chloroaniline (C6H6ClN) [Pnma] was studied in r²SCAN+rVV10, where its average Bader charge of C equals 0.06 e, its average Bader charge of H equals 0.19 e, its average Bader charge of N equals -1.25 e and its average Bader charge of Cl equals -0.29 e.
ordered Cs0.5K0.5TlBr2 [P2/m] was studied in r²SCAN+rVV10, where its average Bader charge of Cs equals 0.82 e, its average Bader charge of K equals 0.85 e, its average Bader charge of Tl equals 0.68 e and its average Bader charge of Br equals -0.76 e.
MoRh5Pt2 [Pbam] was studied in r2SCAN, where its average Bader charge of Mo equals 1.16 e, its average Bader charge of Rh equals -0.04 e and its average Bader charge of Pt equals -0.48 e.
Cs2SnSe4 [C2/m] was studied in r²SCAN+rVV10, where its average Bader charge of Cs equals 0.81 e, its average Bader charge of Sn equals 1.24 e and its average Bader charge of Se equals -0.71 e.
RuBi4I2 [I4/m] was studied in r²SCAN+rVV10, where its average Bader charge of Ru equals -0.57 e, its average Bader charge of Bi equals 0.39 e and its average Bader charge of I equals -0.50 e.
Within r2SCAN, Ti5Bi [Cmmm] is found to have an average Bader charge of Ti of 0.40 e and an average Bader charge of Bi of -1.61 e.
CsIClF [R3m] was studied in r²SCAN+rVV10, where its average Bader charge of Cs equals 0.88 e, its average Bader charge of I equals 0.45 e, its average Bader charge of Cl equals -0.61 e and its average Bader charge of F equals -0.72 e.
Y2Ga3Ge [Pmm2] was studied in r2SCAN, where its average Bader charge of Y equals 1.61 e, its average Bader charge of Ga equals -0.69 e and its average Bader charge of Ge equals -1.15 e.
Within r2SCAN, ScRu5Ga6 [Immm] is found to have an average Bader charge of Sc of 1.48 e, an average Bader charge of Ru of -0.72 e and an average Bader charge of Ga of 0.35 e.
NbV2As3 [Pmc2_1] was studied in r2SCAN, where its average Bader charge of Nb equals 1.17 e, its average Bader charge of V equals 1.05 e and its average Bader charge of As equals -1.09 e.
Within r²SCAN+rVV10, Tl2CaBr8 [C2/m] is found to have an average Bader charge of Tl of 1.08 e, an average Bader charge of Ca of 1.57 e and an average Bader charge of Br of -0.47 e.
Within r2SCAN, Ca2Cu5Ga5 [Pmmm] is found to have an average Bader charge of Ca of 1.37 e, an average Bader charge of Cu of -0.38 e and an average Bader charge of Ga of -0.17 e.
EuGa2O(BO3)2 [C2] was studied in r2SCAN, where its average Bader charge of Eu equals 1.67 e, its average Bader charge of Ga equals 2.00 e, its average Bader charge of B equals 2.42 e and its average Bader charge of O equals -1.50 e.
Within r2SCAN, K2LiMnP2 [Ibam] is found to have an average Bader charge of K of 0.74 e, an average Bader charge of Li of 0.86 e, an average Bader charge of Mn of 0.90 e and an average Bader charge of P of -1.63 e.
ScVFe2 [P4/mmm] was studied in r2SCAN, where its average Bader charge of Sc equals 1.35 e, its average Bader charge of V equals 0.76 e and its average Bader charge of Fe equals -1.06 e.
YNiSb [F-43m] was studied in r2SCAN, where its average Bader charge of Y equals 1.63 e, its average Bader charge of Ni equals -0.76 e and its average Bader charge of Sb equals -0.87 e.
Within r2SCAN, Sr3AlSbO7 [I4mm] is found to have an average Bader charge of Sr of 1.60 e, an average Bader charge of Al of 2.57 e, an average Bader charge of Sb of 3.15 e and an average Bader charge of O of -1.50 e.
SrCaLa2Ir [P4/mmm] was studied in r2SCAN, where its average Bader charge of Sr equals 0.66 e, its average Bader charge of Ca equals 1.21 e, its average Bader charge of La equals 0.42 e and its average Bader charge of Ir equals -2.72 e.
Within r2SCAN, Li2ZnSn [Fm-3m] is found to have an average Bader charge of Li of 0.85 e, an average Bader charge of Zn of -0.46 e and an average Bader charge of Sn of -1.24 e.
Cs3Al2P3 [P21/m] was studied in r²SCAN+rVV10, where its average Bader charge of Cs equals 0.72 e, its average Bader charge of Al equals 2.13 e and its average Bader charge of P equals -2.14 e.
NH4TcO4 [I41/a] was studied in r²SCAN+rVV10, where its average Bader charge of N equals -1.15 e, its average Bader charge of H equals 0.50 e, its average Bader charge of Tc equals 2.62 e and its average Bader charge of O equals -0.87 e.
Within r2SCAN, YMg4Ag2 [P42/mnm] is found to have an average Bader charge of Y of 1.63 e, an average Bader charge of Mg of 1.23 e and an average Bader charge of Ag of -3.27 e.
Within r2SCAN, Y8As3Se5 [R-3m] is found to have an average Bader charge of Y of 1.75 e, an average Bader charge of As of -2.03 e and an average Bader charge of Se of -1.58 e.
Sc3TiPt12 [P4/mmm] was studied in r2SCAN, where its average Bader charge of Sc equals 1.72 e, its average Bader charge of Ti equals 1.70 e and its average Bader charge of Pt equals -0.57 e.